Computed values

Compound	Symmetry	System	Method	Remark	Total spin moment per cell [μB]	Maximum spin magnetic moment on a single atom [μB]
MoMgN$_2$	P6$_3$/mmc, no. 194	point defect Gd$_{\mathrm{Mo}}$, substitution level 1/8	GGA-PBEsol	doubtful	7.44	6.765